Calculated properties

When CrGaBr2F [P4/mmm] (collinear AFM, moments changing sign from one (110) plane to the next) is calculated with DFT (r2SCAN), the total magnetic moment per atom is 0.00 μ_B/atom.

When FeNiSn [F-43m] is calculated with DFT (LDA), the total magnetic moment per atom is 1.07 μ_B/atom.